Compound  Symmetry  Case  Functional  Remark  Result
NiTa2Ge2  C2/m  -  v2-sregTM  -  N(E) within ~0.2 eV of E_F 0.245 states/eV per atom
SrVFeP2  #119  -  HSE06  doubtful  N(E) within ~0.2 eV of E_F 0.091 states/eV per atom; spin polarization around the Fermi energy -90.95 %; largest local magnetic moment (spin contribution) 3.023 μ_B
MgIr2Sn2  #164  -  HSE06  -  N(E) within ~0.2 eV of E_F 0.317 states/eV per atom; polycrystalline shear modulus in the Voigt-Reuss-Hill approximation 60.42 GPa; VRH Young's modulus 159.0 GPa; elastic tensor component C11 204.6 GPa; elastic tensor component C12 97.77 GPa; elastic tensor component C13 100.7 GPa
Hf6CoSe2  #189  uniaxial strain ε = +2.4% along [1-100]  r2SCAN+rVV10  -  N(E) within ~0.2 eV of E_F 0.480 states/eV per atom; energy relative to the unstrained structure 5.288 meV/atom; tension-positive uniaxial stress 3.924 GPa